Simulation summary

Al(CH<sub>3</sub>)<sub>2</sub>Cl/RuAl(100) (Al-terminated, Al precoverage 14.9 nm⁻²), supercell area of 1.07 nm² | r2SCAN+rVV10//rev-vdW-DF2 (remark: the same calculation in rev-vdW-DF2 missed its lab check on clean surfaces; the layer is metastable) | adsorption energy (negative values indicate binding) -1.40 eV | E<sub>ads</sub> − E<sub>ads</sub>(clean surface), positive if weaker 0.55 eV
hexafluorobutadiene adsorbed on aminated monoclinic HfO2(001), with 3.8 bridging NH2 and 3.8 bridging OH per nm², adsorbed without dissociation, 0.95/nm² | ωB97M-V//r2SCAN+rVV10 (remark: not checked against measurements; the surface is metastable, as it has a lower form; at best metastable, as a reacted form is lower in r2SCAN+rVV10) | E<sub>ads</sub> (negative for stable adsorption) -0.64 eV
RuOF<sub>4</sub> adsorbed on the Ru(0001) surface precovered with 9.8 × 10^14 O atoms/cm², supercell area of 1.02 nm² | optB88-vdW//rev-vdW-DF2 (remark: the same calculation in rev-vdW-DF2 missed its lab check on clean surfaces; the layer rearranges into a higher form than its reference, and a lower one may exist) | adsorption energy (negative values indicate binding) -1.95 eV | E<sub>ads</sub> − E<sub>ads</sub>(clean surface), positive if weaker 2.74 eV
Co(acac)2 adsorbed on Si-terminated CoSi2(111) precovered with 2.7 N(CH3)2 per nm², 1.49 nm² cell, acac: acetylacetonate | r2SCAN+rVV10//rev-vdW-DF2 (remark: the same calculation in rev-vdW-DF2 missed its lab check on clean surfaces; may be bound too weakly, as this method favours another spin) | adsorption energy (negative values indicate binding) -1.35 eV | E<sub>ads</sub> − E<sub>ads</sub>(clean surface), positive if weaker 0.81 eV
Ru(EtCp)2 adsorbed on bare Si0.5Ge0.5(100), with buckled dimers (p(2×2)), adsorbed without dissociation, 0.82/nm² | r2SCAN+rVV10 (remark: this method missed its lab check; partly dissociated, with a bond stretched by over 18%; one random arrangement of the alloy) | E<sub>ads</sub> (negative for stable adsorption) -1.79 eV
H2 adsorbed on Al/Sc-terminated Al3Sc(111) precovered with 8.6 Cl per nm², 1.16 nm² cell | rev-vdW-DF2 (remark: this method missed its lab check on clean surfaces) | adsorption energy (negative values indicate binding) -0.06 eV
Al(CH3)2F adsorbed on Al-terminated NiAl(100) | rev-vdW-DF2 (remark: this method missed its lab check; some starts fell apart, so it may be short-lived) | adsorption energy (negative values indicate binding) -1.81 eV | ΔE<sub>form</sub> (ref. Al(s), CH<sub>4</sub>(g), HF(g), H<sub>2</sub>(g)) -1.90 eV
C<sub>2</sub>H<sub>4</sub> on hydroxylated β-Ga<sub>2</sub>O<sub>3</sub>(010) with 5.8 nm⁻² terminal and 5.8 nm⁻² bridging OH, adsorbed without dissociation, 0.73/nm² | ωB97M-V//r2SCAN+rVV10 (remark: not checked against measurements) | E<sub>ads</sub> (negative for stable adsorption) -0.41 eV